{"compound": "RuCp2 adsorbed on α-cristobalite SiO2(101) with 4.9 F per nm²", "system": "undissociated, 0.61 molecules/nm²", "method": "rev-vdW-DF2//r2SCAN+rVV10", "remark": "not checked against measurements", "adsorption energy (negative if bound) [eV]": -0.37}
{"compound": "phenol adsorbed on Ru(0001), with a quarter layer of O in hcp hollows (2×2)", "system": "undissociated, 0.99 molecules/nm²", "method": "rev-vdW-DF2", "remark": "not checked against measurements", "adsorption energy (negative if bound) [eV]": -0.98}
{"compound": "MoO2Cl2 adsorbate on hydroxylated monoclinic HfO2(-111) with surface densities of 2.3 nm⁻² terminal OH, 2.3 nm⁻² bridging OH and 2.3 nm⁻² H2O", "system": "undissociated, 0.76 molecules/nm²", "method": "HSE06-D3//r2SCAN+rVV10", "remark": "not checked against measurements; a bond of the surface opens", "adsorption energy (negative if bound) [eV]": -2.26}
{"compound": "acetylacetone (enol) adsorbed on amorphous Al2O3 with 7.2 OH per nm²", "system": "undissociated, 0.90 molecules/nm²", "method": "r2SCAN+rVV10", "remark": "not checked against measurements; one small patch, and a learned potential made the glass; the surface is metastable, as it has a lower form", "adsorption energy (negative if bound) [eV]": -1.44}